{"compound": "monoclinic N2SrZn2", "space_group": "P2/m, monoclinic", "method": "DFT-LDA", "N(E) within ~0.2 eV of EF [states/eV per atom]": 0.205}
{"compound": "kesterite-type Cu2HgSe4Sn", "system": "-2% (001) biaxial strain", "method": "DFT (PBE)", "lattice strain perpendicular to the (001) planes [%]": 2.569}